MgZnO2 (Cm)
functional: GGA-PBEsol
mean nearest-neighbour (NN) distance of zinc for a coordination number of 4: 1.983 Å
mean nearest-neighbour (NN) distance of magnesium for a coordination number of 4: 1.969 Å